Simulation summary

Within HSE06, a Tc dopant on a Ti site (TcTi) in antiferrodistortive strontium titanate (charge +1, spin 1, about C1 symmetry, nucleus: O with 1 Tc at 1.97 Å, 1 Ti at 1.99 Å and 2 Sr at 2.69 to 2.70 Å, 1.97 Å from the atom with the most spin) (remark: some of the distortion may be the host's own) is found to have a smallest-magnitude principal value of the ¹⁷O hyperfine tensor of -5.67 MHz, an intermediate-magnitude principal value of the ¹⁷O hyperfine tensor of -6.55 MHz, a ¹⁷O HFC principal value A_ii (greatest in magnitude) of 7.18 MHz and an A_iso^core(¹⁷O) of 6.18 MHz.
Rh on Hf's site in monoclinic HfO2 [P21/c] (charge -2, spin 1/2, about C1 symmetry, nucleus: O with 3 Hf at 2.07 to 2.12 Å, 2.81 Å from the atom with the most spin) was studied in HSE06, where its smallest-magnitude principal value of the ¹⁷O hyperfine tensor equals -2.33 MHz, its intermediate-magnitude principal value of the ¹⁷O hyperfine tensor equals -2.42 MHz, its ¹⁷O HFC principal value A_ii (greatest in magnitude) equals -5.61 MHz and its A_iso^core(¹⁷O) equals 0.49 MHz.
Within HSE06, the La-Cu pair (La_Al–Cuᵢ) in alpha-alumina (charge +3, spin 1, about C1 symmetry, nucleus: O with 4 Al at 1.89 to 2.16 Å and 1 Cu at 1.93 Å, 1.93 Å from the atom with the most spin) is found to have a smallest-magnitude principal value of the ¹⁷O hyperfine tensor of -4.40 MHz, an intermediate-magnitude principal value of the ¹⁷O hyperfine tensor of -4.49 MHz, a ¹⁷O HFC principal value A_ii (greatest in magnitude) of -45.7 MHz and an A_iso^core(¹⁷O) of 10.7 MHz.
Within HSE06, a Hg dopant on a Si site (HgSi) in alpha-quartz silica (charge -1, spin 1/2, about C2 symmetry, nucleus: O with 2 Si at 1.62 to 1.63 Å, 4.41 Å from the atom with the most spin, mean of 2 alike) is found to have a smallest-magnitude principal value of the ¹⁷O hyperfine tensor of 1.89 MHz, an intermediate-magnitude principal value of the ¹⁷O hyperfine tensor of 1.93 MHz, a ¹⁷O HFC principal value A_ii (greatest in magnitude) of -5.60 MHz and an A_iso^core(¹⁷O) of 2.02 MHz.
A Zn dopant on a La site (ZnLa) in hexagonal lanthanum oxide (charge 0, spin 1/2, about Cs symmetry, nucleus: O with 5 La at 2.70 to 2.80 Å and 3 O at 2.97 to 3.11 Å, with the most spin) was studied in HSE06 (remark: a lower, rearranged state exists), where its smallest-magnitude principal value of the ¹⁷O hyperfine tensor equals 86.0 MHz, its intermediate-magnitude principal value of the ¹⁷O hyperfine tensor equals 86.6 MHz, its ¹⁷O HFC principal value A_ii (greatest in magnitude) equals -291 MHz and its A_iso^core(¹⁷O) equals 108 MHz.
A Co dopant on a Hf site (CoHf) in ordered Hf₀.₅Zr₀.₅O₂ [Pc, no. 7] (polar orthorhombic phase, Hf and Zr in alternate (001) planes, charge 0, spin 5/2, about C1 symmetry, nucleus: O with 1 Co at 2.09 Å, 1 Hf at 2.10 Å and 2 Zr at 2.12 to 2.23 Å, 2.09 Å from the atom with the most spin) was studied in HSE06 (remark: a lower, rearranged state exists), where its smallest-magnitude principal value of the ¹⁷O hyperfine tensor equals -5.67 MHz, its intermediate-magnitude principal value of the ¹⁷O hyperfine tensor equals -6.01 MHz, its ¹⁷O HFC principal value A_ii (greatest in magnitude) equals -18.0 MHz and its A_iso^core(¹⁷O) equals 2.94 MHz.
Within HSE06, the Cl-Ta pair (ClO–TaZr) in monoclinic zirconia (charge -1, spin 1/2, on the O site with 3 Zr at a mean 2.09 Å, about C1 symmetry, nucleus: O with 3 Zr at 2.04 to 2.15 Å, 3.44 Å from the atom with the most spin) (remark: this charge is never the stable one) is found to have a smallest-magnitude principal value of the ¹⁷O hyperfine tensor of -2.86 MHz, an intermediate-magnitude principal value of the ¹⁷O hyperfine tensor of -3.00 MHz, a ¹⁷O HFC principal value A_ii (greatest in magnitude) of -8.65 MHz and an A_iso^core(¹⁷O) of 1.36 MHz.
The vacancy-vacancy pair (VO–VO) in argutite (germanium dioxide) (charge +1, spin 1/2, about C2h symmetry, nucleus: O with 3 Ge at 1.87 to 1.92 Å, 4.45 Å from the atom with the most spin, mean of 2 alike) was studied in HSE06, where its smallest-magnitude principal value of the ¹⁷O hyperfine tensor equals -2.58 MHz, its intermediate-magnitude principal value of the ¹⁷O hyperfine tensor equals -2.60 MHz, its ¹⁷O HFC principal value A_ii (greatest in magnitude) equals -3.92 MHz and its A_iso^core(¹⁷O) equals 0.28 MHz.
Within HSE06, a vanadium dopant on a Ti site in rutile (titanium dioxide) (charge 0, spin 1/2, about C2v symmetry, nucleus: O with 1 V at 1.73 Å and 2 Ti at 2.11 to 2.12 Å, 1.73 Å from the atom with the most spin) (remark: its structure isn't quite that of the measured centre) is found to have a smallest-magnitude principal value of the ¹⁷O hyperfine tensor of 5.78 MHz, an intermediate-magnitude principal value of the ¹⁷O hyperfine tensor of 8.09 MHz, a ¹⁷O HFC principal value A_ii (greatest in magnitude) of 15.4 MHz and an A_iso^core(¹⁷O) of -8.94 MHz.
La on Hf's site in HfSiO4 [I41/amd] (charge 0, spin 1/2, about C1 symmetry, nucleus: O with 1 Si at 1.64 Å and 2 Hf at 2.12 to 2.27 Å, 2.7 Å from the atom with the most spin) was studied in HSE06 (remark: the defect's images may have set the spin's place), where its smallest-magnitude principal value of the ¹⁷O hyperfine tensor equals -3.14 MHz, its intermediate-magnitude principal value of the ¹⁷O hyperfine tensor equals -3.19 MHz, its ¹⁷O HFC principal value A_ii (greatest in magnitude) equals -9.66 MHz and its A_iso^core(¹⁷O) equals 1.53 MHz.